Crystal & Symmetry & System & Method & Result \\
\hline
LT-TiPtGe & - & uniaxial strain ∥ [001]: -1% & LDA & lowest optical phonon at the zone centre (negative if imaginary) 203.2 cm⁻¹ \\
fluorite CdF$_2$ & Fm-3m & uniaxial strain ∥ [111]: -1.5% & GGA-PBEsol & lowest optical phonon at the zone centre (negative if imaginary) 212.6 cm⁻¹ \\
tetragonal YAlO$_2$S & P4mm & - & GGA-PBEsol & lowest optical phonon at the zone centre (negative if imaginary) 205.1 cm⁻¹; mean electronic relative permittivity 4.663; long-wavelength refractive index (mean over directions) 2.159; birefringence (extraordinary less ordinary index) -0.012 \\
KCuS & Cmcm & - & r²SCAN & lowest optical phonon at the zone centre (negative if imaginary) 64.60 cm⁻¹; mean electronic relative permittivity 3.528; long-wavelength refractive index (mean over directions) 1.878 \\
triclinic ordered PbHf$_{0.5}$Zr$_{0.5}$O$_3$ & P1 & - & HISS & lowest optical phonon at the zone centre (negative if imaginary) -33.89 cm⁻¹ \\
trigonal HfTi$_2$SiC$_4$ & P3m1 & - & PET-OMat-S+D3(BJ) (machine-learned potential) & lowest optical phonon at the zone centre (negative if imaginary) 67.96 cm⁻¹ \\
gamma-Ge3N4 & Fd-3m & - & LDA & lowest optical phonon at the zone centre (negative if imaginary) 156.4 cm⁻¹ \\
KSnHI2 & P21/m & on the lattice of KSnFI2 & rVV10 & lowest optical phonon at the zone centre (negative if imaginary) 26.88 cm⁻¹ \\
Cs3RbAs4H4 & P1 & at 2 GPa & HSE & lowest optical phonon at the zone centre (negative if imaginary) 41.93 cm⁻¹ \\
cubic ZrAuCuIn & F-43m & - & HSE03 & lowest optical phonon at the zone centre (negative if imaginary) 103.7 cm⁻¹ \\
BaCaSe2 & P63/mmc & on the lattice of BaCaS2 & N12 & lowest optical phonon at the zone centre (negative if imaginary) 70.11 cm⁻¹; mean electronic relative permittivity 6.052; long-wavelength refractive index (mean over directions) 2.460; birefringence (extraordinary less ordinary index) 0.152 \\
hexagonal AgLuZn & P-62m & - & HSE & lowest optical phonon at the zone centre (negative if imaginary) 57.98 cm⁻¹ \\
Mg3SnTe4 & P4/mmm & - & PET-OMat-S (machine-learned potential) & lowest optical phonon at the zone centre (negative if imaginary) 36.26 cm⁻¹ \\
orthorhombic Co$_2$C & Pnnm & - & r²SCAN & lowest optical phonon at the zone centre (negative if imaginary) 136.2 cm⁻¹ \\
SiGe4C & I-4m2 & at 3 GPa & HSE & lowest optical phonon at the zone centre (negative if imaginary) 85.61 cm⁻¹ \\
cubic AuSnBi & F-43m & - & GGA-PBEsol & lowest optical phonon at the zone centre (negative if imaginary) 87.94 cm⁻¹ \\
trigonal NbRuMo$_4$ & P3m1 & - & PET-MAD-S 1.6 (machine-learned potential) & lowest optical phonon at the zone centre (negative if imaginary) 131.2 cm⁻¹ \\
BaMgPdCd & R3m & - & LDA & lowest optical phonon at the zone centre (negative if imaginary) 70.82 cm⁻¹ \\
hexagonal Nb$_2$ZnC & P6$_3$/mmc & (10-10) in-plane biaxial strain of +2%, no out-of-plane cell relaxation & HSE & lowest optical phonon at the zone centre (negative if imaginary) 64.72 cm⁻¹ \\
trigonal Ba$_3$FeBi$_2$O$_9$ & P-3m1 & - & PET-OMat-S (machine-learned potential) & lowest optical phonon at the zone centre (negative if imaginary) 56.01 cm⁻¹ \\
RhPt2Zn & Cmmm & -3% biaxial strain in the (001) plane & PET-OMat-S (machine-learned potential) & lowest optical phonon at the zone centre (negative if imaginary) 67.62 cm⁻¹ \\
RbMgH2F & P4/mmm & - & PBEsol+D4 & lowest optical phonon at the zone centre (negative if imaginary) 160.4 cm⁻¹; mean electronic relative permittivity 3.150; long-wavelength refractive index (mean over directions) 1.775; birefringence (extraordinary less ordinary index) -0.098 \\
monoclinic Cd$_3$In$_3$P$_3$Se$_2$S & Cm & at p = 1 GPa & GGA-PBEsol & lowest optical phonon at the zone centre (negative if imaginary) 41.18 cm⁻¹ \\
orthorhombic Nb$_4$CN$_3$ & Cmm2 & - & GGA-PBEsol & lowest optical phonon at the zone centre (negative if imaginary) 211.0 cm⁻¹; electron-phonon coupling constant λ 0.223; electrons' mean free path at 300 K 9.098 nm \\
tetragonal V$_2$Co$_3$ & I4/mmm & at p = 8 GPa & r²SCAN & lowest optical phonon at the zone centre (negative if imaginary) 112.8 cm⁻¹ \\
trigonal In$_3$PSb$_2$ & P3m1 & - & LDA & lowest optical phonon at the zone centre (negative if imaginary) 31.02 cm⁻¹ \\
tetragonal AgAlS$_2$ & P4$_2$/m & at the lattice parameters of AgAlSe$_2$ & MACE-MPA-0 (machine-learned potential) & lowest optical phonon at the zone centre (negative if imaginary) 51.57 cm⁻¹ \\
tetragonal Ti$_4$PdHg & P4/mmm & at the lattice parameters of Zr$_4$PdHg & GGA-PBEsol & lowest optical phonon at the zone centre (negative if imaginary) 41.35 cm⁻¹ \\
lithium niobite (LiNbO$_2$) & - & uniaxial strain ∥ [11-20]: +2% & GGA-PBEsol & lowest optical phonon at the zone centre (negative if imaginary) 67.04 cm⁻¹ \\
Nb2Pt & I4/mcm & - & PET-MAD-S 1.6 (machine-learned potential) & lowest optical phonon at the zone centre (negative if imaginary) 89.16 cm⁻¹ \\
monoclinic NaNbOCl$_4$ & C2 & - & r2SCAN+D3(BJ) & lowest optical phonon at the zone centre (negative if imaginary) -46.59 cm⁻¹; mean electronic relative permittivity 3.523; long-wavelength refractive index (mean over directions) 1.877 \\
Co2Fe3 & C2/m & - & r²SCAN & lowest optical phonon at the zone centre (negative if imaginary) 171.4 cm⁻¹ \\